First-principles data

When regular network Zn-O bond near the interface of a-InGaZn4O7 with an a-Al2O3 overlayer (0.2 Å into the amorphous Al2O3 from interface 1, total charge 0, reaction: Zn-O + H2 → Zn-H + H-O) is calculated with RPBE (remark: one path at one site in one model; not checked against measurements), the initial-state energy relative to the isolated neutral site and gas-phase H2 is 1.08 eV, the ΔETS vs. neutral site + H2(g) is 2.56 eV and the final-state energy relative to the isolated neutral site and gas-phase H2 is 2.31 eV. We ran DFT-r2SCAN on a regular Al-O bond near the interface of Al2O3 on Ge(001) (0.9 Å into the amorphous Al2O3 from interface 1, the upper (001) face of Ge against Al2O3, total charge 0, reaction: Al-O + H2 → Al-H + H-O) (remark: one path at one site in one model; not checked against measurements) and found that its initial-state energy relative to the isolated neutral site and gas-phase H2 is 0.05 eV and its ΔETS vs. neutral site + H2(g) is 2.33 eV.